| Crystal | Space group | Method | Result |
|---|---|---|---|
| SnSi3 | R3m | GGA-PBE | lattice constant a 4.071 Å; lattice constant c 20.05 Å |
| Li2Ga2TeSe3 | Fmm2 | GGA-PBEsol | bulk modulus 39 GPa |